Q: What does transition-state theory on optB88-vdW//r2SCAN+rVV10 (no better than guessing on published processes) give for the initial uptake of MoO2Cl2 after the inhibitor (dimethylamino)trimethylsilane (100 Pa; a layer with a one-molecule gap in each cell wherever it stays) on bare Mo(110) versus amorphous Si2N2O with 1.7 NH2, 3.4 OH and 3.4 NH per nm² (precursor at 10 Pa) (remark: r2SCAN+rVV10 missed its lab check on sticking probabilities; first steps on ideal surfaces, not a film's selectivity; one patch of a glass that a learned potential made; the slab has a lower form; this approach missed its lab check on selectivity; uptake on Mo(110) may be too high)?
A: The log10 of the uptake rate on Mo(110) over that on Si2N2O (250 °C) is 0.1, the log10 of the uptake rate on Mo(110) over that on Si2N2O (400 °C) is 0.9 and the log10 of the uptake rate on Mo(110) over that on Si2N2O (550 °C) is 1.7.